Simulation summary

r²SCAN run on ZnCrO4 [C2/m] finished: effective mass of electrons = 4.00 m_0
r2SCAN+rVV10 run on monoclinic BaAs2S4 [P2_1/c] finished: number of electrons in occupied 5p states per Ba atom = 6.0, barycentre of the filled part of the Ba 5p band referenced to the valence band edge Ev = -12.35 eV, number of electrons in occupied 4s states per As atom = 1.8, barycentre of the filled part of the As 4s band referenced to the valence band edge Ev = -10.26 eV, number of electrons in occupied 4p states per As atom = 2.7, number of electrons in occupied 3p states per S atom = 4.7
r²SCAN run on orthorhombic NiRh2S4 [Imma] finished: unscreened Drude plasma frequency ħω_p = 3.30 eV, minimum Drude plasma frequency over polarization directions = 2.92 eV, lowest plasmon energy = 22.32 eV, αs (opaque sample) = 46 %, luminous transmittance of a 10 nm thick film = 32 %, energy width ΔE of the hyperbolic window = 0.00 eV
r²SCAN run on tetragonal titanium dodecaberyllide finished: L* (CIELAB colour) = 76, color coordinate a* = 3, b* value = 3, chroma C* = 4
r²SCAN run on trigonal Mg7Ag2Ga [P3m1] finished: shortest Mg–Ag bond length = 2.71 Å, shortest Mg–Ga bond length = 2.75 Å, shortest Mg–Mg bond length = 2.96 Å
r²SCAN run on orthorhombic NaSr2AcF8 [Pmmm] finished: shortest Sr–F bond length = 2.38 Å, shortest Ac–F bond length = 2.46 Å, shortest Na–F bond length = 2.53 Å
r²SCAN run on tetragonal BaSrMgZn [P4mm] finished: shortest Sr–Zn bond length = 3.36 Å, shortest Ba–Zn bond length = 3.54 Å, shortest Sr–Mg bond length = 3.62 Å
r²SCAN run on monoclinic Bi3TiTaO9 [P2_1] finished: elastic stiffness C44 = 49.8 GPa, elastic stiffness C55 = 67.9 GPa, elastic stiffness C66 = 62.7 GPa, elastic stiffness C15 = -3.2 GPa, elastic stiffness C25 = -3.3 GPa, elastic stiffness C35 = 3.1 GPa
r²SCAN run on triclinic Ba4Al3TiO4(PO4)4F4 [P-1] finished: number of electrons in occupied 5p states per Ba atom = 5.9, occupied Ba 5p band center relative to the Fermi level = -10.21 eV, number of electrons in occupied 3p states per Al atom = 0.6, occupied Al 3p band center relative to the Fermi level = -4.97 eV, number of electrons in occupied 3d states per Ti atom = 1.9, occupied Ti 3d band center relative to the Fermi level = -3.50 eV
r²SCAN run on monoclinic SrPd2InSn [P2_1/m] finished: resistivity × MFP, worst axis = 21.3 ×10⁻¹⁶ Ω m²
r²SCAN run on tetragonal Pd9ZnSb2 [P4/mmm] finished: average partial charge on palladium by Bader partitioning = -0.21 e, average partial charge on zinc by Bader partitioning = 0.53 e, average partial charge on antimony by Bader partitioning = 0.70 e
r2SCAN+U run on TlCa2PuCl8 [P2/m] finished: principal EFG component Vzz at the Tl site = 5.70 ×10²¹ V/m², Tl quadrupolar asymmetry parameter ηQ = 0.96, principal EFG component Vzz at the Ca site = 1.28 ×10²¹ V/m², Ca quadrupolar asymmetry parameter ηQ = 0.78, abs(CQ) for Ca = 1.26 MHz, highest Ca NQR frequency = 0.252 MHz